Computed values

Compound & System & Theory & Remark & Result \\
\hline
α-quartz SiO2(0001) with 9.7 geminal silanols per nm² & ordered monolayer of the aminosilane C15H36N2Si (O-H* + R-SiMe2(NMe2) → O-SiMe2R* + HNMe2, R = 11-aminoundecyl) & r²SCAN+rVV10 on rev-vdW-DF2 geometries & not checked against measurements; a small difference, which magnifies errors & ΔE per added molecule (1.95 → 2.44 molecules/nm², ΔE < 0 favorable) -0.9 eV; ΔE per added molecule (2.44 → 3.25 molecules/nm², ΔE < 0 favorable) -0.5 eV \\
adsorbate-free hexagonal-phase La2O3(0001) & ordered monolayer of the phosphonic acid C12H27O3P (R-PO(OH)2 → RPO3H* + H*, R = dodecyl, H* on a surface anion) & r²SCAN+rVV10 on rev-vdW-DF2 geometries & not checked against measurements; a small difference, which magnifies errors; at one density or more, protons moved, so the layer isn't quite the equation's product; at one density or more, includes a rearrangement of the surface & ΔE per added molecule (2.99 → 3.74 molecules/nm², ΔE < 0 favorable) -4.5 eV; ΔE per added molecule (3.74 → 4.99 molecules/nm², ΔE < 0 favorable) -0.2 eV \\